Simulation summary

When Ge substituting for C in Ti2AlC MAX phase in P63/mmc (1 in 8) is calculated with PBEsol, the substitution energy is 3.91 eV.
When a neutral In-site vacancy (V(In)) in a sheet of InCrS3 (cell size N_atoms = 20) is calculated with HISS (remark: doubtful), the computed largest energy gap near the Fermi level is 0.777 eV, the computed highest occupied to lowest unoccupied eigenvalue gap is 0.777 eV, the net spin magnetization integrated over the cell is 9 Bohr magnetons and the highest spin magnetic moment among all atomic sites is 3.050 Bohr magnetons.
When Y4ScAu5 in P4/mmm, #123 is calculated with SevenNet-l3i5 (machine-learned potential) (remark: without LO-TO splitting), the top zone-centre optical mode is 196 cm^-1.
When Ni2GaGeO6 in R3, #146 is calculated with BEEF-vdW, the density of states within about 0.4 eV of the Fermi energy is 0.235 states/eV per atom, the spin polarisation near the Fermi level is 94.15 % and the highest spin magnetic moment among all atomic sites is 1.227 Bohr magnetons.